TlSr2ScV2O10 (P-1)
functional: DFT-r2SCAN
shear modulus: 38 GPa
Young's modulus: 99 GPa

Ni2PtSe4 (R-3m)
functional: DFT-r2SCAN
shear modulus: 20 GPa
Young's modulus: 53 GPa